Relaxed structures from a DFT study of interstitial C at the 90° Shockley partial in Ge (Fd-3m)

They can include metastable forms and reference structures, such as a clean host or a free molecule. Learned potentials proposed many of the starting structures, and made any amorphous part.

The defect in the dipole's cell (CGe576, charge -1, net moment 1 μB), relaxed in r2SCAN:
577
Lattice="19.6782 -19.7375 0.0104 21.9969 19.7375 -0.0297 0 0 16.0607" pbc="T T T"
Ge 20.506 -16.858 0.032
Ge 22.786 -16.019 0.024
Ge 15.702 -13.618 0.035
Ge 22.694 -13.561 0.017
Ge 18.027 -12.77 0.028
Ge 24.972 -12.695 0.009
Ge 11.011 -10.316 0.031
Ge 18.008 -10.292 0.019
Ge 24.942 -10.254 0.002
Ge 13.344 -9.461 0.007
Ge 20.333 -9.462 0.012
Ge 20.37 -6.995 0.01
Ge 8.612 -6.15 0.017
Ge 15.731 -6.16 0.008
Ge 22.696 -6.165 0.002
Ge 8.528 -3.672 0.005
Ge 15.835 -3.69 0.007
Ge 22.804 -3.7 0.002
Ge 31.86 -3.085 0.03
Ge 3.829 -2.88 0.025
Ge 18.208 -2.878 0.005
Ge 18.53 -0.426 0.015
Ge 35.785 0.138 0.016
Ge 1.134 0.414 0.048
Ge 20.869 0.417 0.005
Ge 7.673 2.918 0.002
Ge 21.153 2.872 0.001
Ge 14.356 3.021 0.017
Ge 30.628 3.572 0.017
Ge 37.767 3.632 0.027
Ge 23.503 3.697 0.005
Ge 16.659 3.766 0.002
Ge 30.658 6.075 0.003
Ge 16.72 6.201 -0.002
Ge 23.61 6.159 -0.002
Ge 33.011 6.91 0.021
Ge 19.022 7.017 -0.007
Ge 25.954 6.967 0.006
Ge 25.982 9.438 -0.001
Ge 19.041 9.467 -0.01
Ge 14.464 10.226 -0.013
Ge 21.349 10.283 -0.013
Ge 28.317 10.252 0.011
Ge 14.442 12.647 -0.011
Ge 21.313 12.739 -0.016
Ge 28.29 12.731 -0.001
Ge 23.619 13.563 -0.012
Ge 23.522 16.022 -0.011
Ge 18.903 16.803 -0.021
Ge 38.197 -0.497 0.062
Ge 3.499 -0.416 0.092
Ge 7.952 0.449 0.081
Ge 35.466 2.661 0.09
Ge 13.918 0.643 0.279
Ge 32.569 -0.781 0.397
C 34.489 -0.914 1.156
Ge 11.602 0.652 1.313
Ge 35.069 -2.802 1.724
Ge 11.041 3.005 1.845
Ge 12.233 -3.581 1.88
Ge 8.717 7.076 1.937
Ge 17.045 -16.85 2.045
Ge 19.34 -16.014 2.04
Ge 19.236 -13.556 2.031
Ge 26.126 -13.521 2.002
Ge 14.502 -12.8 2.04
Ge 21.538 -12.729 2.021
Ge 14.505 -10.303 2.023
Ge 21.505 -10.271 2.016
Ge 28.377 -10.239 1.978
Ge 16.842 -9.463 2.028
Ge 30.686 -9.47 1.994
Ge 9.841 -9.45 2.036
Ge 23.808 -9.433 2.012
Ge 16.878 -6.983 2.027
Ge 23.839 -6.981 2.009
Ge 30.678 -7.045 1.997
Ge 9.845 -6.937 2.019
Ge 32.995 -6.325 2.022
Ge 19.224 -6.167 2.02
Ge 26.15 -6.161 1.995
Ge 12.197 -6.088 1.951
Ge 32.943 -3.921 2.025
Ge 5.033 -3.691 2.039
Ge 19.335 -3.699 2.023
Ge 26.242 -3.708 2.001
Ge 21.687 -2.87 2.013
Ge 28.559 -2.915 2.009
Ge 7.354 -2.829 2.05
Ge 14.677 -2.818 1.99
Ge 28.831 -0.465 1.966
Ge 22 -0.417 2.004
Ge 17.489 0.423 2.038
Ge 24.394 0.397 1.975
Ge 39.375 0.427 1.997
Ge 4.266 2.889 2.025
Ge 17.718 2.88 2.012
Ge 24.668 2.853 1.996
Ge 27.063 3.628 2
Ge 20.039 3.709 2.008
Ge 6.51 3.773 1.986
Ge 13.27 3.902 1.997
Ge 34.173 6.01 2.03
Ge 27.134 6.112 1.999
Ge 20.144 6.168 1.999
Ge 13.298 6.309 2.004
Ge 29.498 6.904 2.032
Ge 15.609 7.037 2.004
Ge 22.466 6.994 2.002
Ge 29.51 9.411 2.014
Ge 15.611 9.464 2.005
Ge 22.498 9.456 1.998
Ge 17.895 10.304 1.995
Ge 24.821 10.278 2.002
Ge 24.794 12.745 2
Ge 17.85 12.755 1.984
Ge 20.15 13.553 1.992
Ge 27.115 13.576 2.005
Ge 20.054 15.999 1.994
Ge 22.33 16.848 1.992
Ge 22.021 19.311 2.01
Ge 15.175 -0.386 2.085
Ge 31.164 0.308 2.116
Ge 4.67 0.436 2.101
Ge 31.732 2.73 2.071
Ge 34.188 3.458 2.081
Ge 7.085 -0.356 2.205
Ge 34.251 -0.048 2.891
Ge 11.739 -0.358 3.614
Ge 36.233 -3.555 3.872
Ge 11.129 -2.767 3.915
Ge 9.888 3.862 3.865
Ge 9.876 6.287 3.92
Ge 16.681 13.675 3.942
Ge 20.516 -16.845 4.049
Ge 22.795 -16.003 4.042
Ge 22.696 -13.55 4.031
Ge 15.76 -13.539 4.041
Ge 18.073 -12.72 4.039
Ge 24.983 -12.714 4.019
Ge 11.008 -10.317 4.041
Ge 18.038 -10.26 4.031
Ge 24.949 -10.266 4.016
Ge 13.334 -9.436 4.02
Ge 20.357 -9.442 4.024
Ge 27.242 -9.438 3.993
Ge 20.39 -6.982 4.021
Ge 27.256 -7.004 4.005
Ge 13.351 -6.929 3.993
Ge 29.559 -6.222 4.006
Ge 8.682 -6.062 4.036
Ge 15.713 -6.133 4.032
Ge 22.71 -6.15 4.016
Ge 29.572 -3.797 4.043
Ge 22.826 -3.693 4.014
Ge 15.789 -3.65 4.036
Ge 8.67 -3.539 4.029
Ge 3.799 -2.887 4.036
Ge 18.184 -2.864 4.029
Ge 25.153 -2.866 4.015
Ge 3.475 -0.421 4.048
Ge 25.48 -0.42 4.006
Ge 38.394 -0.425 4.041
Ge 1.146 0.428 4.032
Ge 20.871 0.416 4.03
Ge 28.177 2.777 4.039
Ge 14.292 2.91 3.979
Ge 21.167 2.872 4.009
Ge 7.623 3.021 4.021
Ge 16.605 3.711 4.013
Ge 23.518 3.694 4.001
Ge 37.864 3.746 4.027
Ge 16.699 6.165 4.009
Ge 23.623 6.161 4.001
Ge 33.005 6.908 4.03
Ge 19.005 6.993 4.003
Ge 25.97 6.972 4
Ge 12.163 7.088 4.007
Ge 19.03 9.449 3.993
Ge 12.157 9.511 4.007
Ge 26.003 9.453 4.002
Ge 14.474 10.267 4.016
Ge 21.339 10.271 4.005
Ge 28.343 10.284 4.012
Ge 14.458 12.694 4.031
Ge 21.303 12.728 4.002
Ge 28.338 12.783 4.006
Ge 23.606 13.555 4.003
Ge 23.501 16.014 4.002
Ge 18.886 16.853 3.986
Ge 31.877 -3.079 4.053
Ge 32.189 -0.67 4.099
Ge 18.5 -0.411 4.083
Ge 27.86 0.317 4.083
Ge 14.034 0.446 4.064
Ge 35.562 2.894 4.104
Ge 30.606 3.539 4.109
Ge 30.656 6.051 4.067
Ge 36.127 0.491 4.231
Ge 8.053 0.631 4.306
Ge 10.361 0.642 5.349
Ge 10.922 2.986 5.873
Ge 17.838 12.766 5.945
Ge 26.127 -13.502 6.041
Ge 14.553 -12.743 6.049
Ge 21.542 -12.726 6.043
Ge 14.526 -10.265 6.028
Ge 21.505 -10.268 6.035
Ge 28.391 -10.244 5.993
Ge 9.836 -9.452 6.046
Ge 16.861 -9.444 6.036
Ge 23.808 -9.435 6.023
Ge 30.689 -9.436 6.02
Ge 16.892 -6.975 6.028
Ge 23.838 -6.984 6.024
Ge 30.686 -7.01 6.024
Ge 9.842 -6.945 6.042
Ge 19.234 -6.163 6.026
Ge 26.144 -6.158 6.013
Ge 12.19 -6.096 6.017
Ge 5.016 -3.714 6.032
Ge 19.346 -3.702 6.022
Ge 26.249 -3.715 6.021
Ge 12.219 -3.591 5.99
Ge 21.694 -2.869 6.018
Ge 7.318 -2.825 6.025
Ge 28.529 -2.831 6.024
Ge 35.19 -2.827 5.986
Ge 29.243 -0.467 6.005
Ge 21.995 -0.416 6.02
Ge 24.334 0.412 5.998
Ge 4.274 2.904 6.039
Ge 17.706 2.871 6.022
Ge 24.641 2.866 6.017
Ge 13.232 3.749 5.995
Ge 20.036 3.699 6.012
Ge 27.016 3.673 6.018
Ge 6.523 3.799 6.049
Ge 27.111 6.142 6.018
Ge 13.268 6.196 5.997
Ge 20.143 6.162 6.007
Ge 29.469 6.939 6.042
Ge 15.576 6.996 6.013
Ge 22.47 6.981 6.009
Ge 8.736 7.059 5.953
Ge 15.595 9.438 6.018
Ge 22.499 9.444 6.007
Ge 29.5 9.432 6.027
Ge 17.88 10.302 5.978
Ge 24.822 10.262 6.01
Ge 24.789 12.73 6.006
Ge 20.143 13.562 6.003
Ge 27.108 13.556 6.012
Ge 20.042 16.016 6.001
Ge 22.331 16.856 6.009
Ge 22.106 19.33 6.048
Ge 17.048 -16.839 6.072
Ge 19.346 -16.011 6.064
Ge 19.24 -13.551 6.051
Ge 32.991 -6.242 6.05
Ge 32.99 -3.816 6.08
Ge 14.631 -2.816 6.069
Ge 6.807 -0.385 6.133
Ge 4.506 0.435 6.079
Ge 17.32 0.427 6.093
Ge 39.456 0.443 6.052
Ge 31.96 2.775 6.105
Ge 34.296 3.664 6.097
Ge 34.224 6.139 6.051
Ge 34.976 -0.356 6.16
Ge 14.893 -0.347 6.203
Ge 32.572 0.357 6.314
Ge 10.224 -0.39 7.628
Ge 10.85 -2.804 7.922
Ge 27.804 0.328 7.856
Ge 9.888 3.845 7.913
Ge 22.703 -13.551 8.049
Ge 24.98 -12.685 8.041
Ge 18.025 -10.264 8.049
Ge 24.951 -10.243 8.033
Ge 13.341 -9.458 8.037
Ge 20.346 -9.444 8.042
Ge 27.251 -9.425 8.002
Ge 13.376 -6.969 8.01
Ge 20.376 -6.983 8.039
Ge 27.27 -6.987 8.015
Ge 15.73 -6.159 8.038
Ge 22.698 -6.156 8.031
Ge 29.574 -6.186 8.032
Ge 8.612 -6.15 8.047
Ge 36.323 -3.775 7.952
Ge 8.527 -3.671 8.035
Ge 15.832 -3.689 8.035
Ge 22.804 -3.698 8.032
Ge 29.591 -3.745 8.023
Ge 18.205 -2.879 8.03
Ge 25.129 -2.869 8.015
Ge 18.525 -0.427 8.034
Ge 25.432 -0.418 8.005
Ge 20.861 0.417 8.012
Ge 28.16 2.784 8.009
Ge 7.672 2.92 8.032
Ge 21.152 2.871 8.025
Ge 14.357 3.02 8.043
Ge 30.59 3.55 8.049
Ge 23.501 3.697 8.023
Ge 16.661 3.764 8.025
Ge 30.642 6.061 8.04
Ge 16.722 6.201 8.019
Ge 23.611 6.159 8.023
Ge 9.865 6.268 7.962
Ge 32.986 6.933 8.044
Ge 12.164 7.045 7.998
Ge 19.022 7.024 8.006
Ge 25.953 6.968 8.028
Ge 25.982 9.438 8.025
Ge 12.158 9.467 7.998
Ge 19.037 9.479 7.993
Ge 28.317 10.249 8.037
Ge 14.461 10.258 8.026
Ge 21.35 10.282 8.011
Ge 14.439 12.69 8.045
Ge 21.312 12.738 8.008
Ge 28.29 12.73 8.026
Ge 16.72 13.528 7.981
Ge 23.619 13.562 8.014
Ge 23.52 16.021 8.014
Ge 18.899 16.84 8.016
Ge 20.524 -16.848 8.073
Ge 22.8 -16.009 8.06
Ge 15.742 -13.556 8.063
Ge 18.06 -12.73 8.059
Ge 11.002 -10.3 8.062
Ge 31.907 -3.011 8.122
Ge 3.829 -2.88 8.055
Ge 3.531 -0.412 8.139
Ge 38.373 -0.427 8.051
Ge 1.188 0.427 8.112
Ge 7.944 0.449 8.113
Ge 36.079 0.403 8.123
Ge 35.536 2.83 8.101
Ge 37.837 3.718 8.058
Ge 13.921 0.642 8.304
Ge 32.436 -0.667 8.628
Ge 11.603 0.65 9.339
Ge 34.73 -0.633 9.819
Ge 12.232 -3.58 9.911
Ge 11.042 3.003 9.873
Ge 26.125 -13.525 10.033
Ge 21.503 -10.271 10.046
Ge 28.375 -10.248 10.005
Ge 30.689 -9.496 10.018
Ge 23.805 -9.434 10.042
Ge 30.68 -7.08 10.017
Ge 23.832 -6.983 10.037
Ge 19.216 -6.17 10.049
Ge 26.141 -6.163 10.023
Ge 12.196 -6.087 9.982
Ge 26.228 -3.71 10.023
Ge 35.214 -3.018 9.985
Ge 21.665 -2.873 10.035
Ge 28.539 -2.902 10.045
Ge 14.677 -2.817 10.02
Ge 21.927 -0.414 10.041
Ge 28.723 -0.431 9.968
Ge 24.279 0.414 10
Ge 17.719 2.878 10.037
Ge 24.64 2.862 10.032
Ge 20.038 3.712 10.031
Ge 27.033 3.654 10.028
Ge 6.511 3.769 10.021
Ge 13.272 3.899 10.024
Ge 27.119 6.13 10.036
Ge 34.153 6.05 10.047
Ge 20.141 6.173 10.02
Ge 13.299 6.304 10.03
Ge 15.611 7.029 10.027
Ge 22.466 6.993 10.028
Ge 8.716 7.069 9.966
Ge 29.506 9.414 10.046
Ge 15.615 9.454 10.026
Ge 22.497 9.454 10.024
Ge 17.905 10.28 10.013
Ge 24.82 10.277 10.029
Ge 17.87 12.721 9.998
Ge 24.793 12.744 10.029
Ge 20.157 13.552 10.019
Ge 27.115 13.575 10.034
Ge 20.059 16.002 10.015
Ge 22.337 16.845 10.025
Ge 17.055 -16.854 10.081
Ge 19.347 -16.012 10.077
Ge 19.238 -13.555 10.063
Ge 14.501 -12.8 10.068
Ge 21.54 -12.728 10.054
Ge 14.499 -10.303 10.054
Ge 16.838 -9.465 10.059
Ge 9.837 -9.446 10.072
Ge 16.872 -6.985 10.058
Ge 9.843 -6.934 10.053
Ge 32.971 -6.296 10.089
Ge 32.956 -3.877 10.124
Ge 5.032 -3.693 10.069
Ge 19.32 -3.703 10.051
Ge 7.355 -2.829 10.081
Ge 15.177 -0.385 10.113
Ge 17.493 0.421 10.064
Ge 39.417 0.423 10.064
Ge 31.696 2.745 10.121
Ge 4.268 2.886 10.063
Ge 34.161 3.533 10.071
Ge 29.487 6.908 10.064
Ge 22.051 19.309 10.061
Ge 7.087 -0.357 10.246
Ge 4.674 0.434 10.153
Ge 31.037 0.341 10.35
Ge 11.742 -0.357 11.643
Ge 35.798 0.359 11.845
Ge 11.13 -2.766 11.946
Ge 9.889 3.853 11.895
Ge 9.873 6.275 11.949
Ge 24.934 -10.287 12.045
Ge 27.226 -9.469 12.021
Ge 27.224 -7.043 12.027
Ge 13.348 -6.932 12.026
Ge 29.534 -6.315 12.019
Ge 22.69 -6.166 12.043
Ge 29.55 -3.911 12.02
Ge 36.334 -3.795 11.999
Ge 22.788 -3.708 12.037
Ge 25.106 -2.883 12.024
Ge 25.33 -0.425 12.024
Ge 38.191 -0.447 11.981
Ge 27.648 0.374 11.985
Ge 35.485 2.817 12.045
Ge 14.293 2.91 12.01
Ge 21.154 2.879 12.044
Ge 16.608 3.705 12.041
Ge 23.504 3.704 12.038
Ge 37.808 3.676 12.047
Ge 16.701 6.157 12.034
Ge 23.616 6.169 12.037
Ge 19.008 6.984 12.032
Ge 25.962 6.984 12.038
Ge 12.161 7.067 12.036
Ge 19.036 9.437 12.022
Ge 12.152 9.483 12.035
Ge 25.997 9.461 12.037
Ge 14.47 10.224 12.04
Ge 21.341 10.266 12.033
Ge 28.339 10.288 12.043
Ge 21.307 12.723 12.029
Ge 28.337 12.785 12.037
Ge 16.721 13.507 12.013
Ge 23.608 13.551 12.036
Ge 23.505 16.01 12.033
Ge 18.898 16.836 12.016
Ge 20.506 -16.857 12.087
Ge 22.786 -16.014 12.078
Ge 15.725 -13.592 12.071
Ge 22.686 -13.563 12.063
Ge 18.044 -12.755 12.067
Ge 24.973 -12.73 12.051
Ge 11.005 -10.321 12.076
Ge 18.018 -10.288 12.061
Ge 20.339 -9.462 12.054
Ge 13.331 -9.439 12.054
Ge 20.372 -7 12.05
Ge 8.682 -6.061 12.07
Ge 15.71 -6.135 12.064
Ge 15.784 -3.651 12.069
Ge 8.67 -3.538 12.061
Ge 31.789 -3.037 12.137
Ge 3.801 -2.89 12.07
Ge 18.177 -2.865 12.062
Ge 3.463 -0.426 12.101
Ge 18.481 -0.409 12.125
Ge 1.124 0.416 12.098
Ge 14.037 0.446 12.095
Ge 20.843 0.423 12.077
Ge 28.147 2.807 12.066
Ge 7.625 3.014 12.053
Ge 30.639 6.064 12.106
Ge 32.997 6.901 12.072
Ge 14.455 12.64 12.053
Ge 30.596 3.557 12.159
Ge 8.058 0.627 12.343
Ge 31.213 -0.684 12.629
Ge 10.365 0.64 13.382
Ge 28.923 -0.651 13.775
Ge 34.924 -0.485 13.902
Ge 10.924 2.983 13.905
Ge 28.38 -10.263 14.023
Ge 30.68 -9.471 14.05
Ge 30.671 -7.055 14.046
Ge 26.114 -6.207 14.036
Ge 12.19 -6.095 14.049
Ge 26.16 -3.769 14.032
Ge 12.219 -3.591 14.022
Ge 28.459 -3.028 13.996
Ge 35.159 -2.951 13.959
Ge 13.233 3.745 14.029
Ge 13.266 6.19 14.032
Ge 20.139 6.165 14.046
Ge 8.73 7.044 13.984
Ge 15.578 6.977 14.043
Ge 22.466 6.984 14.047
Ge 15.599 9.411 14.044
Ge 22.497 9.446 14.043
Ge 17.894 10.248 14.031
Ge 24.819 10.265 14.046
Ge 17.867 12.691 14.017
Ge 24.788 12.731 14.041
Ge 20.148 13.55 14.033
Ge 27.108 13.555 14.044
Ge 20.062 16.006 14.027
Ge 22.338 16.85 14.043
Ge 16.994 -16.886 14.1
Ge 19.302 -16.045 14.091
Ge 19.212 -13.583 14.08
Ge 26.122 -13.512 14.072
Ge 14.544 -12.764 14.079
Ge 21.518 -12.751 14.073
Ge 14.522 -10.28 14.059
Ge 21.485 -10.292 14.065
Ge 9.838 -9.456 14.082
Ge 16.854 -9.457 14.066
Ge 23.789 -9.462 14.052
Ge 16.887 -6.985 14.06
Ge 23.809 -7.013 14.051
Ge 9.843 -6.947 14.074
Ge 32.979 -6.309 14.056
Ge 19.229 -6.17 14.058
Ge 32.949 -3.899 14.081
Ge 5.017 -3.716 14.064
Ge 19.338 -3.707 14.056
Ge 21.684 -2.872 14.052
Ge 7.318 -2.827 14.058
Ge 14.63 -2.815 14.103
Ge 21.975 -0.417 14.067
Ge 4.509 0.431 14.115
Ge 17.315 0.429 14.136
Ge 24.309 0.421 14.053
Ge 39.245 0.378 14.065
Ge 31.979 2.766 14.135
Ge 4.272 2.897 14.071
Ge 17.702 2.873 14.058
Ge 24.63 2.874 14.053
Ge 34.311 3.604 14.116
Ge 20.032 3.702 14.052
Ge 27.006 3.681 14.056
Ge 6.521 3.791 14.08
Ge 34.231 6.096 14.079
Ge 27.108 6.151 14.054
Ge 29.466 6.954 14.08
Ge 29.497 9.443 14.06
Ge 21.977 19.311 14.068
Ge 6.809 -0.387 14.169
Ge 14.889 -0.346 14.24
Ge 32.639 0.344 14.267
Ge 10.23 -0.391 15.66
Ge 36.324 -3.791 15.943
Ge 27.946 0.332 15.895
Ge 9.889 3.843 15.945
Ge 27.242 -9.44 16.031
Ge 13.377 -6.971 16.039
Ge 27.256 -7.005 16.043
Ge 29.561 -6.215 16.049
Ge 29.555 -3.782 16.034
Ge 10.85 -2.805 15.954
Ge 25.519 -0.431 15.991
Ge 28.21 2.801 16.018
Ge 9.863 6.265 15.995
Ge 12.16 7.042 16.034
Ge 12.152 9.464 16.038
Ge 16.71 13.509 16.011
Ge 25.137 -2.877 16.05
